Simulation summary

At the r2SCAN+U level, NiAuO2 (space group No. 194) shows a Fermi-level density of states of 0.52 per eV per atom.

At the r2SCAN+rVV10 level, Y2Te3 (space group No. 12) shows a volume per atom of 34.6 A^3/atom.